First-principles data

Pd_3 supported on CH3-passivated Si(111), every top-layer Si atom capped by a single CH3
functional: r2SCAN+rVV10
remark: this method missed its lab check; reactions weren't searched for, so a lower one may exist
relative energy of the surface-bond-cleaving geometry versus the lowest-lying intact geometry: -5.43 eV

Ta_2 on ML 1T-HfS2
functional: r2SCAN+rVV10
remark: this method missed its lab check; reactions weren't searched for, so a lower one may exist
relative energy of the surface-bond-cleaving geometry versus the lowest-lying intact geometry: -2.12 eV

Rh cluster (n = 4) deposited on α-cristobalite SiO2(101) with 4.9 Q³ (single) silanols per nm²
functional: r2SCAN+rVV10
remark: this method missed its lab check; reactions weren't searched for, so a lower one may exist
relative energy of the surface-bond-cleaving geometry versus the lowest-lying intact geometry: -0.38 eV

W_3 on TiN(111) whose next N layer is fully replaced by O
functional: r2SCAN+rVV10
remark: an idealized termination; this method missed its lab check; reactions weren't searched for, so a lower one may exist
relative energy of the surface-bond-cleaving geometry versus the lowest-lying intact geometry: -2.63 eV

5-atom W nucleus on F-covered α-Al2O3(0001) with an areal density of 15.3 bridging F atoms per nm²
functional: r2SCAN+rVV10
remark: this method missed its lab check; reactions weren't searched for, so a lower one may exist
relative energy of the surface-bond-cleaving geometry versus the lowest-lying intact geometry: -1.22 eV

4-atom iridium nucleus on the clean NiAl(110) surface
functional: r2SCAN+rVV10
remark: this method missed its lab check; reactions weren't searched for, so a lower one may exist
relative energy of the surface-bond-cleaving geometry versus the lowest-lying intact geometry: -1.22 eV

2-atom Ti nanocluster on adsorbate-free beta-Mo2N(001)
functional: PBEsol
remark: the same calculation in r2SCAN+rVV10 missed its lab check; reactions weren't searched for, so a lower one may exist
relative energy of the surface-bond-cleaving geometry versus the lowest-lying intact geometry: -0.24 eV

Ru_4 on ML 1T-PtSe2
functional: r2SCAN+rVV10
remark: this method missed its lab check; reactions weren't searched for, so a lower one may exist
relative energy of the surface-bond-cleaving geometry versus the lowest-lying intact geometry: -3.85 eV

Re3 cluster adsorbed on monolayer WSe2
functional: r2SCAN+rVV10
remark: this method missed its lab check; reactions weren't searched for, so a lower one may exist
relative energy of the surface-bond-cleaving geometry versus the lowest-lying intact geometry: -3.11 eV

Fe5 cluster adsorbed on monolayer MoS2
functional: r2SCAN+rVV10
remark: this method missed its lab check; reactions weren't searched for, so a lower one may exist
relative energy of the surface-bond-cleaving geometry versus the lowest-lying intact geometry: -1.03 eV

3-atom Au cluster on Ru(0001), with a full layer of H in fcc hollows
functional: r2SCAN+rVV10
remark: this method missed its lab check; reactions weren't searched for, so a lower one may exist
relative energy of the surface-bond-cleaving geometry versus the lowest-lying intact geometry: 0.07 eV